Simulation summary

We ran transition-state theory on r2SCAN+rVV10 on the reaction OH* + aniline → NHPh* + H2O on (101)-oriented α-cristobalite SiO2 with single ≡Si–OH groups at a surface concentration of 4.9 nm⁻² (1.63 nm² supercell, gas pressure 10 Pa) (remark: this method missed its lab check on sticking probabilities) and found that its Arrhenius activation energy of the reaction from the adsorbed state (250 °C) is 1.63 eV, its log10 of the prefactor of the reaction from the adsorbed state in s⁻¹ (250 °C) is 11.7, its log10 of the rate constant of the reaction from the adsorbed state in s⁻¹ (250 °C) is -4.0, its log10 of the reverse rate constant in s⁻¹ (250 °C) is 5.0 and its log10 of the reaction probability per collision (250 °C) is -14.3.
When the reaction [C6H5S]* + Mo(CO)6 → [C6H5S]Mo(CO)5* + CO at a full inhibitor layer of benzenethiol (bound by PhSH + NH2* → C6H5S* + NH3; 3.4 per nm²) on amorphous Si3N4 with 4.3 NH2 and 4.3 NH per 100 Å² of surface (1.16 nm² supercell, gas pressure 10 Pa) is calculated with transition-state theory on r2SCAN+rVV10 (remark: not checked against measurements; an unconfirmed saddle; its edge-sharing tetrahedra may be unusually reactive; one patch of a glass that a learned potential made; the slab has a lower form; with estimated vibrations), the Arrhenius activation energy of the reaction from the adsorbed state (250 °C) is 2.69 eV, the log10 of the prefactor of the reaction from the adsorbed state in s⁻¹ (250 °C) is 12.2, the log10 of the rate constant of the reaction from the adsorbed state in s⁻¹ (250 °C) is -13.7, the log10 of the reverse rate constant in s⁻¹ (250 °C) is 5.9 and the log10 of the reaction probability per collision (250 °C) is -26.6.
We ran transition-state theory on optB88-vdW//r2SCAN+rVV10 on the reaction Hf(NMe2)4 → C8H23HfN4* + H* (by C-H scission; Hf(NMe2)4 = tetrakis(dimethylamido)hafnium) at a full inhibitor layer of 2,2,6,6-tetramethyl-3,5-heptanedione (enol) (bound by Hthd → C11H19O2* + ½ H2; 1.3 per nm²) on bare (110) face of tungsten (1.48 nm² supercell, gas pressure 10 Pa) (remark: not checked against measurements; with estimated vibrations) and found that its Arrhenius activation energy of the reaction from the adsorbed state (250 °C) is 0.95 eV, its log10 of the rate constant of the reaction from the adsorbed state in s⁻¹ (250 °C) is -0.6 and its log10 of the reaction probability per collision (250 °C) is -10.3.
When the reaction [C2H5O]* + Hf(NMe2)4 → NMe2* + [C2H5O]Hf(NMe2)3 (Hf(NMe2)4 = tetrakis(dimethylamido)hafnium) at a full inhibitor layer of ethanol (bound by EtOH → C2H5O* + ½ H2; 6.7 per nm²), less one molecule per cell, on clean TiN(100) (1.78 nm² supercell, gas pressure 10 Pa) is calculated with transition-state theory on optB88-vdW//r2SCAN+rVV10 (remark: not checked against measurements; with estimated vibrations), the Arrhenius activation energy of the reaction from the adsorbed state (250 °C) is 2.61 eV, the log10 of the rate constant of the reaction from the adsorbed state in s⁻¹ (250 °C) is -17.4 and the log10 of the reaction probability per collision (250 °C) is -28.8.
When the reaction [C4H7O]* + Hf(MeCp)2Me(OMe) → Me* + [C4H7O]Hf(MeCp)2(OMe)* (Hf(MeCp)2Me(OMe) = methoxo(methyl)bis(methylcyclopentadienyl)hafnium) at a full inhibitor layer of butanal (bound by butanal → C4H7O* + ½ H2; 3.8 per nm²) on bare (0001) face of ruthenium (1.57 nm² supercell, gas pressure 10 Pa) is calculated with transition-state theory on optB88-vdW//r2SCAN+rVV10 (remark: not checked against measurements; an unconfirmed saddle; with estimated vibrations), the Arrhenius activation energy of the reaction from the adsorbed state (250 °C) is 1.36 eV, the log10 of the rate constant of the reaction from the adsorbed state in s⁻¹ (250 °C) is -2.7 and the log10 of the forward rate per site in s⁻¹, ignoring the reverse reaction (250 °C) is -8.6.
We ran transition-state theory on r2SCAN+rVV10 on the reaction [CH3S]* + MoO2Cl2 → Cl* + [CH3S]MoO2Cl at a full inhibitor layer of methanethiol (bound by MeSH + OH* → CH3S* + H2O; 4.5 per nm²), less one molecule per cell, on amorphous Al2O3 with 7.2 OH per nm² (1.11 nm² cell, gas at 10 Pa) (remark: not checked against measurements; one patch of a glass that a learned potential made; the slab has a lower form; with estimated vibrations) and found that its Arrhenius activation energy of the reaction from the adsorbed state (400 °C) is 1.12 eV, its log10 of the prefactor of the reaction from the adsorbed state in s⁻¹ (400 °C) is 13.7, its log10 of the rate constant of the reaction from the adsorbed state in s⁻¹ (400 °C) is 5.3, its log10 of the reverse rate constant in s⁻¹ (400 °C) is 7.1 and its log10 of the reaction probability per collision (400 °C) is -3.6.
We ran transition-state theory on ωB97M-V//r2SCAN+rVV10 on the reaction O-H* + Ru(tmm)(CO)3 → O-Ru(CO)3(tmm·H)* (Ru(tmm)(CO)3 = tricarbonyl(trimethylenemethane)ruthenium) at a full inhibitor layer of trimethoxy(propyl)silane (bound by Si(nPr)(OMe)3 + H* → SiC5H13O2* + CH4O; 2.5 per nm²), less one molecule per cell, on OH-terminated amorphous HfO2 (6.7 OH nm⁻²) (1.19 nm² supercell, gas pressure 10 Pa) (remark: not checked against measurements; one patch of a glass that a learned potential made; with estimated vibrations) and found that its Arrhenius activation energy of the reaction from the adsorbed state (250 °C) is 1.64 eV, its log10 of the rate constant of the reaction from the adsorbed state in s⁻¹ (250 °C) is -3.9 and its log10 of the reaction probability per collision (250 °C) is -15.5.
When the reaction O-H* + HfCp2Me2 → O-Hf(C5H5)2Me* + CH4 (HfCp2Me2 = bis(cyclopentadienyl)dimethylhafnium) on OH-terminated amorphous TiO2 (4.1 OH nm⁻²) (1.46 nm² supercell, gas pressure 10 Pa) is calculated with transition-state theory on ωB97M-V//r2SCAN+rVV10 (remark: r2SCAN+rVV10 missed its lab check on sticking probabilities; one patch of a glass that a learned potential made), the Arrhenius activation energy of the reaction from the adsorbed state (250 °C) is 0.40 eV, the log10 of the rate constant of the reaction from the adsorbed state in s⁻¹ (250 °C) is 7.9, the log10 of the reverse rate constant in s⁻¹ (250 °C) is -12.4 and the log10 of the reaction probability per collision (250 °C) is -0.2.
We ran transition-state theory on rev-vdW-DF2//r2SCAN+rVV10 on the reaction HfCl4 → HfCl3* + Cl* at a full inhibitor layer of ethanol (bound by EtOH → C2H5O* + ½ H2; 4.7 per nm²), less one molecule per cell, on bare Cu(111) (1.48 nm² cell, gas at 10 Pa) (remark: not checked against measurements; includes a rearrangement of the surface; the inhibitors move aside, over an unknown barrier; with estimated vibrations) and found that its Arrhenius activation energy of the reaction from the adsorbed state (250 °C) is 0.45 eV, its log10 of the rate constant of the reaction from the adsorbed state in s⁻¹ (250 °C) is 8.8 and its log10 of the forward rate per site in s⁻¹, ignoring the reverse reaction (250 °C) is 4.1.